EuRh2 [No. 227] (-3.6% biaxial (001) strain at constant perpendicular cell length) was studied in HSE06, where its calculated VBM–CBM gap equals 0.00 eV.
CaMgW4O10 [Amm2] was studied in HSE06, where its calculated VBM–CBM gap equals 0.00 eV.